Relaxed structures from a DFT study of these cases:
- a Ga dangling bond (backed by three N) with added F near the interface of Si3N4 on the polar faces of GaN
- a Ga dangling bond (backed by three N) near the interface of Si3N4 on the polar faces of GaN

They can include metastable forms and reference structures, such as a clean host or a free molecule. Learned potentials proposed many of the starting structures, and made any amorphous part.

A periodic cell (FGa75H20N146Si50), relaxed in r2SCAN:
292
Lattice="11.4786 0 0 -0.4415 11.4701 0 -0.2932 -0.2245 23.9293" pbc="T T T"
H 7.242 10.299 0.019
N 10.16 1.231 0.441
N 0.032 6.63 0.544
N 9.184 4.405 0.686
N 1.685 0.432 0.835
N 6.992 1.966 0.792
N 3.838 2.713 0.841
N 0.761 3.567 0.837
N 6.133 4.982 0.769
N 2.166 8.856 0.829
N 10.538 9.635 0.78
N 4.302 11.089 0.78
N 3.057 5.776 0.861
N 8.303 7.355 0.925
N 5.263 8.078 0.891
N 7.416 10.403 1.007
Ga 8.736 2.499 1.252
Ga 10.133 7.84 1.348
Ga 9.231 10.972 1.315
Ga 6.529 0.274 1.445
Ga 0.403 1.678 1.359
Ga 5.692 3.171 1.409
Ga 10.95 4.875 1.421
Ga 4.751 6.261 1.416
Ga 1.784 7.029 1.366
Ga 0.841 10.183 1.384
Ga 3.371 0.9 1.454
Ga 2.583 4.087 1.466
Ga 7.846 5.561 1.463
Ga 3.916 9.337 1.491
Ga 6.997 8.614 1.557
N 0.354 1.741 3.334
N 8.794 2.505 3.267
N 10.965 4.832 3.339
N 1.69 7.088 3.349
N 10.103 7.846 3.308
N 9.218 10.937 3.292
N 6.531 0.196 3.396
N 3.471 0.947 3.403
N 5.653 3.26 3.367
N 2.568 4.002 3.406
N 7.873 5.55 3.381
N 4.813 6.316 3.384
N 3.908 9.362 3.409
N 0.813 10.122 3.357
N 7 8.611 3.46
Ga 1.679 0.449 3.987
Ga 10.088 1.236 3.989
Ga 7.009 1.995 3.959
Ga 3.899 2.734 4.026
Ga 0.801 3.509 3.997
Ga 9.208 4.267 3.982
Ga 6.1 5.029 4.021
Ga 3.022 5.806 3.984
Ga -0.054 6.603 4.016
Ga 8.349 7.335 4.019
Ga 2.12 8.861 4.019
Ga 10.528 9.646 3.972
Ga 7.453 10.427 4.004
Ga 5.228 8.082 4.058
Ga 4.343 11.156 4.053
N 7.002 1.985 5.927
N 9.211 4.274 5.932
N 3.019 5.804 5.947
N 10.523 9.645 5.928
N 1.683 0.455 5.959
N 10.087 1.222 5.952
N 3.9 2.743 5.974
N 0.805 3.51 5.952
N 6.112 5.031 5.961
N -0.07 6.583 5.962
N 8.34 7.344 5.958
N 5.224 8.094 5.991
N 2.127 8.873 5.966
N 7.449 10.412 5.953
N 4.342 11.157 5.994
Ga 6.558 0.206 6.602
Ga 3.447 0.964 6.613
Ga 0.373 1.73 6.62
Ga 8.756 2.492 6.583
Ga 5.671 3.242 6.593
Ga 2.575 4.022 6.597
Ga 10.975 4.789 6.589
Ga 7.88 5.553 6.566
Ga 4.781 6.298 6.601
Ga 1.709 7.083 6.594
Ga 10.099 7.879 6.605
Ga 7.001 8.626 6.581
Ga 3.892 9.37 6.611
Ga 0.802 10.145 6.614
Ga 9.21 10.906 6.606
N 8.748 2.498 8.531
N 5.663 3.235 8.543
N 10.986 4.792 8.541
N 7.876 5.565 8.501
N 4.785 6.286 8.547
N 1.713 7.084 8.535
N 6.994 8.628 8.523
N 3.889 9.355 8.549
N 6.547 0.192 8.56
N 3.45 0.965 8.564
N 0.378 1.727 8.595
N 2.575 4.017 8.556
N 10.105 7.907 8.553
N 0.807 10.138 8.581
N 9.206 10.902 8.559
Ga 9.198 4.298 9.129
Ga -0.06 6.603 9.141
Ga 8.331 7.354 9.125
Ga 5.232 8.081 9.141
Ga 1.712 0.431 9.244
Ga 10.061 1.216 9.182
Ga 6.987 1.975 9.195
Ga 3.895 2.747 9.217
Ga 0.829 3.52 9.226
Ga 6.125 5.014 9.16
Ga 3.011 5.798 9.2
Ga 2.13 8.856 9.218
Ga 7.442 10.398 9.21
Ga 4.32 11.14 9.178
Ga 10.533 9.687 9.299
N 8.343 7.375 11.04
N 10.038 1.23 11.114
N 9.193 4.338 11.051
N 6.138 4.98 11.111
N 3 5.795 11.147
N -0.064 6.632 11.061
N 5.242 8.042 11.077
N 4.274 11.094 11.11
N 1.716 0.417 11.216
N 6.988 1.959 11.162
N 3.892 2.752 11.17
N 0.824 3.525 11.244
N 2.141 8.83 11.175
N 7.428 10.397 11.169
N 10.54 9.752 11.327
Ga 6.473 0.154 11.74
Ga 0.341 1.69 11.664
Ga 8.771 2.558 11.706
Ga 10.949 4.867 11.656
Ga 7.869 5.621 11.717
Ga 4.795 6.248 11.706
Ga 10.09 7.907 11.733
Ga 6.998 8.593 11.701
Ga 3.93 9.285 11.743
Ga 5.664 3.21 11.78
Ga 1.672 7.049 11.812
Ga 3.474 0.955 11.866
Ga 2.608 4.044 11.929
Ga 0.911 10.107 11.98
Ga 9.109 11.019 11.998
H 3.592 1.08 13.433
F 0.114 1.265 13.425
N 6.053 -0.007 13.567
N 8.973 2.939 13.552
N 10.799 5.193 13.591
N 8.091 5.768 13.633
N 5.011 6.092 13.603
N 10.005 7.82 13.636
N 6.985 8.269 13.59
N 1.406 7.118 13.739
N 4.065 8.67 13.74
N 2.95 4.265 13.805
N 8.982 0.002 13.871
N 5.581 3.124 13.88
N 1.581 9.802 13.942
H -0.009 4.523 13.999
H 6.555 3.382 14.089
Si 9.15 4.554 14.085
Si 8.404 7.412 14.144
H 4.274 9.613 14.11
Si 5.5 7.599 14.192
Si -0.214 6.826 14.264
Si 4.557 4.639 14.36
H 0.441 2.613 14.466
Si 2.397 8.319 14.472
Si 5.667 1.33 14.616
Si 8.882 1.621 14.644
Si 6.989 11.161 14.572
H 9.874 10.505 15.089
N 0.552 3.361 15.157
Si 0.964 10.597 15.235
N 7.292 1.36 15.292
Si 2.17 3.888 15.269
N 1.557 0.774 15.576
N 10.705 10.647 15.674
N 9.201 4.326 15.753
N 4.678 0.468 15.927
N 10.096 1.812 15.925
N 3.37 2.738 15.864
N 5.701 7.636 15.905
N 8.478 7.867 15.852
N 6.594 10.169 15.91
N -0.386 6.781 16.017
N 4.709 4.835 16.091
Si 10.599 3.443 16.168
N 2.811 8.03 16.165
Si -0.056 0.861 16.306
Si 3.064 1.177 16.312
H 9.062 5.123 16.359
N 1.947 5.241 16.398
Si 7.04 8.591 16.432
Si 9.802 7.565 16.896
Si 4.384 7.92 16.898
N 1.274 9.989 16.875
Si 5.291 10.857 16.908
Si 4.548 3.348 16.99
H 6.437 2.07 17.068
Si 3.443 5.391 17.2
Si 0.496 5.737 17.153
Si -0.343 10.184 17.343
N 4.249 9.574 17.521
N 11.068 4.197 17.61
Si 2.517 9.151 17.595
N 5.71 2.369 17.727
H 6.808 6.035 17.838
N 10.286 8.914 17.935
N -0.127 0.304 18.003
N 2.617 1.35 17.953
N 9.394 6.426 18.091
N 4.06 6.696 18.102
N 7.088 8.763 18.149
N 6.863 0.115 18.173
N 3.501 4.005 18.207
H 2.099 0.6 18.383
H 8.79 2.115 18.563
N 0.601 6.742 18.587
Si 7.923 5.979 18.796
Si 2.679 2.737 18.949
Si 7.374 10.354 18.879
Si 10.062 3.876 19.049
Si 5.928 1.27 19.15
N 9.646 2.191 19.11
N 8.356 4.415 19.338
N 2.103 8.847 19.328
Si 10.364 0.679 19.427
Si 10.565 6.5 19.374
N 8.983 10.667 19.501
Si 6.504 8.12 19.716
Si 10.102 9.287 19.652
Si 4.278 6.27 19.825
Si 1.603 7.262 19.94
N 4.981 -0.063 19.951
N 1.294 3.024 19.964
N 3.802 2.307 20.147
N 10.927 4.967 20.076
N 5.43 4.897 20.172
N 7.499 6.855 20.247
N 2.564 5.856 20.273
N 9.899 7.761 20.318
N 4.896 7.92 20.27
N 6.644 9.749 20.317
N 6.4 2.466 20.376
Si 7.119 4.028 20.441
N 2.145 0.314 20.512
Si 1.123 4.649 20.615
N -0.027 9.886 20.588
Si 1.722 10.059 20.584
Si 3.78 0.74 20.8
Si 4.899 3.365 20.767
Si 4.784 9.734 20.802
N 10.991 0.934 21.133
Si 1.134 1.596 21.056
H -0.386 10.7 21.105
Si 8.693 7.364 21.473
H 0.161 8.227 21.522
N 0.704 7.365 21.562
N 3.14 9.871 21.674
Si 7.261 10.091 21.918
N 8.365 0.282 22.144
N 7.366 4.297 22.177
N 0.773 4.827 22.323
N 8.21 8.744 22.317
N 4.523 3.636 22.424
N 9.548 6.023 22.364
N 5.531 10.143 22.403
H 7.563 0.823 22.491
N 4.079 0.934 22.477
Si 9.803 1.256 22.503
N 1.677 2.299 22.539
N 10.122 3.031 22.519
H 5.504 6.12 22.568
Si -0.162 6.236 22.653
Si 8.971 4.393 22.84
Si 5.791 4.722 22.95
Si 3.431 2.403 23.05
Si 0.382 3.35 23.046
Si 4.052 10.823 22.961
H 1.931 8.629 23.736
H 10.172 9.394 23.688
H 7.955 7.281 23.844
H 5.008 7.906 23.801

A periodic cell (FGa75H20N146Si50), relaxed in r2SCAN:
292
Lattice="11.4786 0 0 -0.4415 11.4701 0 -0.2932 -0.2245 23.9293" pbc="T T T"
H 7.24 10.313 0.025
N 10.153 1.245 0.476
N 0.031 6.632 0.54
N 9.18 4.42 0.687
N 6.994 1.972 0.812
N 3.842 2.718 0.842
N 0.761 3.57 0.845
N 6.124 4.984 0.758
N 2.164 8.86 0.831
N 10.535 9.643 0.785
N 4.302 11.097 0.785
N 1.683 0.438 0.861
N 3.053 5.777 0.875
N 8.3 7.361 0.917
N 5.261 8.081 0.893
N 7.416 10.409 1.016
Ga 8.739 2.51 1.254
Ga 10.132 7.841 1.333
Ga 9.228 10.978 1.32
Ga 6.526 0.277 1.446
Ga 0.401 1.687 1.367
Ga 5.689 3.177 1.405
Ga 10.948 4.881 1.414
Ga 4.75 6.264 1.408
Ga 1.778 7.031 1.358
Ga 0.837 10.185 1.383
Ga 3.375 0.905 1.452
Ga 2.58 4.084 1.463
Ga 7.839 5.567 1.451
Ga 3.914 9.342 1.487
Ga 6.997 8.618 1.55
N 0.353 1.739 3.35
N 8.794 2.503 3.279
N 10.964 4.829 3.343
N 10.102 7.843 3.306
N 9.217 10.934 3.306
N 6.53 0.193 3.404
N 3.472 0.944 3.41
N 5.65 3.258 3.372
N 2.566 3.997 3.413
N 7.87 5.548 3.377
N 4.812 6.313 3.384
N 1.689 7.086 3.352
N 3.906 9.36 3.411
N 0.812 10.119 3.365
N 6.999 8.609 3.459
Ga 1.679 0.446 3.984
Ga 10.088 1.233 3.993
Ga 7.009 1.993 3.954
Ga 3.899 2.73 4.026
Ga 0.799 3.506 3.998
Ga 9.207 4.266 3.977
Ga 6.099 5.027 4.016
Ga 3.022 5.803 3.974
Ga -0.056 6.599 4.01
Ga 8.349 7.332 4.009
Ga 2.119 8.856 4.016
Ga 10.527 9.64 3.971
Ga 7.452 10.422 4.001
Ga 5.227 8.079 4.051
Ga 4.341 11.152 4.052
N 7.002 1.976 5.932
N 9.211 4.265 5.935
N 3.019 5.793 5.947
N 10.526 9.634 5.937
N 1.684 0.445 5.97
N 10.09 1.212 5.967
N 3.899 2.731 5.982
N 0.805 3.497 5.964
N 6.112 5.022 5.961
N -0.07 6.572 5.964
N 8.341 7.334 5.955
N 5.223 8.083 5.989
N 2.127 8.862 5.971
N 7.449 10.402 5.958
N 4.339 11.147 6
Ga 6.556 0.196 6.594
Ga 3.446 0.952 6.616
Ga 0.376 1.717 6.625
Ga 8.755 2.483 6.58
Ga 5.671 3.233 6.589
Ga 2.576 4.013 6.594
Ga 10.974 4.779 6.584
Ga 7.88 5.543 6.559
Ga 4.781 6.288 6.595
Ga 1.71 7.072 6.589
Ga 10.099 7.865 6.599
Ga 7 8.611 6.572
Ga 3.892 9.357 6.607
Ga 0.805 10.134 6.615
Ga 9.21 10.894 6.603
N 8.749 2.482 8.54
N 5.662 3.221 8.544
N 10.986 4.774 8.545
N 7.877 5.548 8.499
N 4.786 6.268 8.545
N 1.715 7.065 8.535
N 6.993 8.605 8.518
N 3.889 9.336 8.549
N 6.544 0.174 8.56
N 3.448 0.947 8.58
N 0.384 1.705 8.629
N 2.575 3.999 8.562
N 10.106 7.887 8.553
N 0.814 10.123 8.595
N 9.208 10.884 8.569
Ga 9.197 4.285 9.127
Ga -0.057 6.586 9.137
Ga 8.33 7.335 9.122
Ga 5.231 8.062 9.139
Ga 10.056 1.2 9.175
Ga 6.981 1.958 9.187
Ga 3.898 2.731 9.217
Ga 0.83 3.512 9.217
Ga 6.128 5 9.159
Ga 3.015 5.782 9.198
Ga 2.136 8.832 9.223
Ga 7.436 10.372 9.188
Ga 4.32 11.115 9.177
Ga 1.724 0.403 9.266
Ga 10.541 9.66 9.289
N 8.344 7.351 11.037
N 10.042 1.21 11.14
N 9.195 4.318 11.052
N 6.146 4.961 11.111
N 3.005 5.765 11.144
N -0.061 6.604 11.059
N 5.241 8.019 11.074
N 4.269 11.062 11.112
N 6.985 1.932 11.155
N 3.894 2.73 11.172
N 2.145 8.797 11.176
N 7.422 10.365 11.153
N 1.724 0.39 11.3
N 0.819 3.499 11.275
N 10.551 9.723 11.322
Ga 0.351 1.667 11.594
Ga 6.47 0.123 11.722
Ga 8.75 2.551 11.7
Ga 10.94 4.854 11.662
Ga 7.87 5.603 11.733
Ga 4.799 6.226 11.709
Ga 10.088 7.874 11.731
Ga 6.992 8.556 11.708
Ga 5.668 3.197 11.786
Ga 1.678 7.014 11.817
Ga 3.929 9.248 11.765
Ga 3.514 0.94 11.881
Ga 2.619 4.024 11.934
Ga 9.106 10.956 11.902
Ga 0.925 10.038 12.043
N 6.084 -0.048 13.545
H 3.835 1.118 13.451
N 8.923 2.927 13.545
F -0.068 1.171 13.552
N 10.807 5.165 13.616
N 8.115 5.752 13.645
N 5.005 6.063 13.602
N 10.011 7.796 13.623
N 6.985 8.236 13.59
N 1.42 7.036 13.735
N 4.068 8.624 13.743
N 2.926 4.217 13.81
N 8.987 -0.064 13.916
N 5.575 3.117 13.857
N 1.573 9.694 13.934
H 0.067 4.586 13.992
H 6.544 3.367 14.085
Si 9.151 4.529 14.113
H 4.255 9.559 14.14
H 0.335 3.02 14.235
Si 8.414 7.404 14.164
Si 5.502 7.567 14.209
Si -0.206 6.826 14.276
Si 4.546 4.614 14.365
Si 2.395 8.252 14.479
H 9.299 10.939 14.48
Si 5.575 1.291 14.574
Si 6.935 11.131 14.621
Si 8.792 1.678 14.705
N 1.834 0.737 15.202
N 0.581 3.127 15.215
Si 0.134 1.078 15.274
N 7.229 1.343 15.265
Si 2.213 3.809 15.301
Si 1.024 10.538 15.25
N 10.804 10.845 15.555
N 10.099 1.758 15.824
N 9.2 4.288 15.781
N 4.697 0.418 15.926
N 3.446 2.707 15.856
N 5.689 7.628 15.918
N 8.486 7.871 15.851
N 6.588 10.144 15.936
N -0.378 6.78 16.007
N 4.7 4.834 16.088
Si 10.546 3.347 16.247
N 2.781 8.025 16.177
Si 3.093 1.132 16.281
H 9.096 5.107 16.371
N 1.924 5.175 16.383
Si 7.043 8.566 16.456
Si 9.855 7.669 16.894
Si 4.358 7.916 16.911
N 1.313 10.114 16.894
Si 5.289 10.836 16.946
Si 4.567 3.349 17.007
H 6.447 2.053 17.076
Si 0.48 5.718 17.146
Si 3.423 5.376 17.201
Si -0.37 10.511 17.27
N 4.24 9.556 17.534
N 11.072 4.154 17.625
Si 2.486 9.193 17.613
N 5.716 2.355 17.725
H 6.845 6.05 17.828
N 10.342 9.071 17.824
N 2.501 1.355 17.873
N 9.434 6.475 18.059
N 4.041 6.68 18.098
N 6.846 0.1 18.186
H 1.669 0.793 18.152
N 3.497 3.992 18.204
N 7.089 8.757 18.162
N 0.028 0.292 18.348
N 0.626 6.746 18.555
Si 7.969 6.017 18.779
Si 2.663 2.696 18.917
Si 7.381 10.353 18.901
Si 10.069 3.865 19.082
Si 5.907 1.271 19.161
N 9.643 2.201 19.205
N 8.377 4.453 19.344
N 2.093 8.855 19.34
H 8.64 2.177 19.351
Si 10.591 6.529 19.357
Si 10.381 0.667 19.506
Si 10.181 9.363 19.573
N 8.955 10.669 19.555
Si 6.505 8.114 19.724
Si 4.272 6.267 19.821
Si 1.611 7.264 19.933
N 4.989 -0.086 19.968
N 1.326 3.012 19.993
N 3.868 2.262 20.055
N 10.954 4.991 20.062
N 5.433 4.898 20.162
N 7.523 6.863 20.242
N 9.918 7.816 20.249
N 2.569 5.852 20.271
N 4.897 7.902 20.272
N 6.63 9.738 20.33
N 6.437 2.485 20.364
Si 7.112 4.082 20.431
N 2.156 0.317 20.546
Si 1.142 4.645 20.615
Si 1.712 10.067 20.604
Si 4.91 3.351 20.739
N -0.01 9.842 20.703
Si 3.784 0.727 20.797
Si 4.79 9.723 20.817
Si 1.128 1.573 21.082
N 10.995 0.906 21.242
H -0.376 10.653 21.216
Si 8.736 7.408 21.435
N 0.705 7.354 21.545
H 0.186 8.241 21.504
N 3.15 9.864 21.69
Si 7.278 10.095 21.917
N 8.362 0.292 22.176
N 7.362 4.327 22.175
N 0.782 4.825 22.325
N 9.562 6.044 22.342
N 8.227 8.75 22.324
N 4.515 3.63 22.396
N 5.544 10.138 22.423
H 7.557 0.822 22.528
N 4.097 0.943 22.475
Si 9.809 1.26 22.536
N 10.118 3.046 22.54
N 1.685 2.3 22.558
H 5.467 6.123 22.564
Si -0.154 6.238 22.631
Si 8.972 4.416 22.831
Si 5.778 4.727 22.932
Si 3.43 2.402 23.047
Si 0.384 3.352 23.046
Si 4.061 10.825 22.958
H 1.929 8.638 23.738
H 10.17 9.405 23.692
H 7.956 7.294 23.833
H 5.006 7.915 23.802

A periodic cell (FGa75H20N146Si50, charge +2), relaxed in r2SCAN:
292
Lattice="11.4786 0 0 -0.4415 11.4701 0 -0.2932 -0.2245 23.9293" pbc="T T T"
H 7.239 10.299 0.022
N 10.163 1.231 0.444
N 0.034 6.631 0.544
N 9.186 4.404 0.688
N 6.993 1.966 0.796
N 3.842 2.716 0.841
N 0.762 3.568 0.84
N 6.133 4.982 0.765
N 2.171 8.859 0.824
N 10.54 9.637 0.776
N 4.303 11.093 0.783
N 1.686 0.444 0.89
N 3.054 5.776 0.908
N 8.303 7.355 0.924
N 5.265 8.081 0.887
N 7.418 10.404 1.009
Ga 8.738 2.5 1.258
Ga 10.129 7.843 1.35
Ga 9.231 10.971 1.319
Ga 0.382 1.695 1.375
Ga 5.697 3.175 1.416
Ga 10.948 4.877 1.427
Ga 4.773 6.269 1.418
Ga 1.768 7.045 1.377
Ga 0.837 10.168 1.385
Ga 6.535 0.273 1.453
Ga 3.396 0.907 1.469
Ga 2.576 4.065 1.476
Ga 7.85 5.562 1.465
Ga 3.921 9.339 1.494
Ga 7.001 8.615 1.561
N 0.356 1.742 3.34
N 8.796 2.505 3.268
N 10.968 4.833 3.341
N 1.694 7.09 3.349
N 10.107 7.847 3.307
N 9.221 10.938 3.294
N 6.534 0.198 3.399
N 3.473 0.949 3.409
N 5.655 3.261 3.369
N 2.57 4.006 3.409
N 7.874 5.55 3.38
N 4.811 6.316 3.379
N 3.911 9.364 3.409
N 0.817 10.127 3.352
N 7.002 8.612 3.461
Ga 1.681 0.451 3.996
Ga 10.087 1.235 3.995
Ga 7.013 1.995 3.965
Ga 3.905 2.736 4.033
Ga 0.8 3.512 4.005
Ga 9.209 4.269 3.985
Ga 6.104 5.03 4.023
Ga 3.025 5.809 3.994
Ga -0.055 6.603 4.019
Ga 8.352 7.336 4.019
Ga 2.126 8.865 4.022
Ga 10.528 9.646 3.973
Ga 7.456 10.426 4.007
Ga 5.231 8.086 4.06
Ga 4.348 11.155 4.059
N 7.005 1.987 5.93
N 9.215 4.276 5.932
N 10.53 9.646 5.929
N 1.688 0.456 5.962
N 10.093 1.223 5.955
N 3.902 2.744 5.978
N 0.81 3.51 5.957
N 6.113 5.033 5.962
N 3.022 5.805 5.95
N -0.064 6.583 5.962
N 8.344 7.345 5.957
N 5.226 8.094 5.991
N 2.131 8.874 5.966
N 7.453 10.413 5.955
N 4.344 11.158 5.998
Ga 6.562 0.207 6.599
Ga 3.45 0.964 6.618
Ga 0.379 1.73 6.623
Ga 8.76 2.495 6.58
Ga 5.675 3.244 6.594
Ga 2.578 4.024 6.602
Ga 10.978 4.79 6.589
Ga 7.884 5.555 6.564
Ga 4.785 6.3 6.604
Ga 1.712 7.085 6.597
Ga 10.103 7.878 6.601
Ga 7.004 8.624 6.577
Ga 3.895 9.369 6.612
Ga 0.808 10.146 6.617
Ga 9.215 10.907 6.602
N 8.753 2.501 8.53
N 5.665 3.237 8.546
N 10.991 4.792 8.543
N 7.88 5.566 8.502
N 1.719 7.085 8.54
N 6.997 8.625 8.52
N 6.55 0.193 8.56
N 3.453 0.966 8.573
N 0.388 1.727 8.603
N 2.579 4.018 8.562
N 4.788 6.287 8.552
N 10.11 7.904 8.551
N 3.893 9.355 8.552
N 0.817 10.142 8.587
N 9.214 10.902 8.56
Ga 9.203 4.3 9.125
Ga -0.054 6.603 9.138
Ga 8.335 7.354 9.12
Ga 5.236 8.082 9.14
Ga 10.068 1.223 9.166
Ga 6.992 1.977 9.184
Ga 3.899 2.748 9.214
Ga 0.833 3.522 9.224
Ga 6.13 5.017 9.155
Ga 3.015 5.8 9.2
Ga 2.135 8.857 9.221
Ga 7.446 10.394 9.186
Ga 4.324 11.139 9.173
Ga 1.718 0.432 9.258
Ga 10.545 9.679 9.28
N 8.347 7.376 11.038
N 10.044 1.241 11.106
N 9.198 4.339 11.052
N 6.144 4.983 11.113
N -0.057 6.633 11.061
N 5.248 8.043 11.08
N 4.281 11.091 11.112
N 1.729 0.42 11.25
N 6.994 1.957 11.157
N 3.898 2.753 11.178
N 3.007 5.795 11.157
N 2.145 8.831 11.183
N 7.436 10.393 11.156
N 0.831 3.528 11.252
N 10.555 9.744 11.317
Ga 6.482 0.149 11.708
Ga 0.348 1.696 11.675
Ga 8.772 2.565 11.698
Ga 10.954 4.87 11.654
Ga 7.875 5.623 11.71
Ga 4.803 6.25 11.701
Ga 10.093 7.899 11.727
Ga 7.002 8.588 11.7
Ga 3.933 9.28 11.742
Ga 5.675 3.214 11.764
Ga 1.675 7.051 11.81
Ga 3.496 0.956 11.865
Ga 2.614 4.044 11.915
Ga 9.133 11.003 11.875
Ga 0.921 10.103 12.006
H 3.747 1.107 13.446
F 0.058 1.3 13.432
N 6.115 -0.013 13.547
N 8.938 2.946 13.554
N 10.791 5.192 13.589
N 8.079 5.774 13.635
N 5.016 6.092 13.609
N 10.001 7.807 13.63
N 6.985 8.281 13.596
N 1.414 7.104 13.746
N 4.062 8.67 13.746
N 2.976 4.26 13.826
N 9.032 -0.024 13.929
N 5.592 3.122 13.885
H -0.024 4.516 13.999
N 1.56 9.792 13.961
H 6.572 3.366 14.082
Si 9.147 4.564 14.085
H 4.266 9.611 14.121
Si 8.402 7.417 14.152
Si 5.5 7.611 14.198
Si -0.218 6.822 14.269
Si 4.598 4.635 14.375
H 0.448 2.62 14.481
Si 2.391 8.326 14.479
H 9.345 10.958 14.466
Si 5.639 1.319 14.573
Si 6.976 11.151 14.614
Si 8.861 1.694 14.703
N 0.548 3.386 15.154
N 7.277 1.353 15.281
Si 2.153 3.913 15.294
Si 0.892 10.585 15.252
N 1.547 0.782 15.544
N 10.671 10.64 15.683
N 9.205 4.329 15.755
N 4.675 0.473 15.904
N 10.09 1.829 15.937
N 3.347 2.757 15.877
N 5.702 7.635 15.911
N 8.475 7.85 15.861
N 6.591 10.159 15.929
N -0.38 6.783 16.021
N 4.732 4.827 16.103
Si 10.607 3.451 16.182
N 2.817 8.024 16.173
Si -0.098 0.799 16.279
Si 3.042 1.163 16.279
H 9.044 5.122 16.361
N 1.959 5.257 16.414
Si 7.046 8.575 16.447
Si 9.811 7.579 16.903
Si 4.387 7.919 16.906
N 1.283 9.995 16.892
Si 5.287 10.863 16.916
Si 4.562 3.344 16.997
H 6.441 2.055 17.075
Si 3.459 5.395 17.213
Si 0.496 5.748 17.163
Si -0.363 10.19 17.3
N 4.244 9.578 17.516
N 11.079 4.204 17.621
Si 2.508 9.155 17.609
N 5.701 2.341 17.725
H 6.82 6.033 17.844
N 2.613 1.341 17.934
N 10.304 8.908 17.947
N -0.124 0.309 18.013
N 9.408 6.431 18.101
N 4.075 6.695 18.111
N 6.859 0.109 18.176
N 3.507 3.994 18.204
N 7.089 8.758 18.159
H 1.954 0.649 18.271
H 8.772 2.126 18.624
N 0.613 6.74 18.6
Si 7.937 5.98 18.799
Si 2.682 2.718 18.948
Si 7.38 10.351 18.886
N 9.652 2.195 19.129
Si 10.071 3.874 19.06
Si 5.922 1.257 19.163
N 8.37 4.418 19.346
N 2.119 8.838 19.341
Si 10.373 0.676 19.424
Si 10.576 6.506 19.385
N 8.986 10.666 19.507
Si 10.115 9.294 19.646
Si 6.513 8.12 19.726
Si 4.291 6.272 19.835
Si 1.617 7.259 19.948
N 4.988 -0.081 19.959
N 1.315 3.018 19.978
N 3.834 2.287 20.117
N 10.949 4.968 20.083
N 5.44 4.893 20.165
N 2.578 5.851 20.279
N 7.514 6.856 20.254
N 9.903 7.767 20.33
N 4.906 7.915 20.281
N 6.65 9.747 20.325
N 6.411 2.466 20.368
Si 7.133 4.026 20.444
N 2.15 0.312 20.505
Si 1.146 4.646 20.624
N -0.021 9.876 20.605
Si 1.726 10.056 20.585
Si 3.783 0.728 20.798
Si 4.906 3.361 20.761
Si 4.791 9.725 20.815
N 10.995 0.924 21.142
Si 1.133 1.582 21.061
H -0.385 10.684 21.129
Si 8.699 7.364 21.489
H 0.176 8.231 21.529
N 0.702 7.356 21.558
N 3.142 9.87 21.681
Si 7.268 10.092 21.925
N 8.366 0.282 22.15
N 7.369 4.294 22.179
N 0.789 4.822 22.332
N 8.211 8.741 22.33
N 4.519 3.633 22.416
N 9.556 6.015 22.363
N 5.536 10.14 22.411
H 7.567 0.818 22.513
N 4.083 0.933 22.474
Si 9.806 1.253 22.505
N 10.127 3.029 22.519
N 1.676 2.281 22.55
H 5.497 6.115 22.56
Si -0.158 6.229 22.659
Si 8.973 4.387 22.845
Si 5.793 4.72 22.948
Si 0.379 3.342 23.049
Si 4.059 10.822 22.966
Si 3.436 2.398 23.052
H 1.937 8.629 23.731
H 10.169 9.394 23.685
H 7.951 7.285 23.844
H 5.014 7.913 23.797
